Computed values

C$_3$H$_3$BrO$_2$ (Cmc2$_1$, #36), at 1 GPa by rVV10 → harmonic mean of the directional hole effective masses 4.119 mₑ, 50th-percentile optical transition energy 7.678 eV